Computed values

SnGe3 (space group R3m), +1% biaxial strain in the (11-20) plane
functional: DFT-PBEsol
average DOS within approximately ±0.2 eV of the Fermi level: 0.071 states/eV per atom
strain energy: 1.810 meV/atom
half-trace of the in-plane stress tensor (compression negative): 1.199 GPa

ThCu2Si2 (space group I4/mmm)
functional: DFT-PBEsol
average DOS within approximately ±0.2 eV of the Fermi level: 0.286 states/eV per atom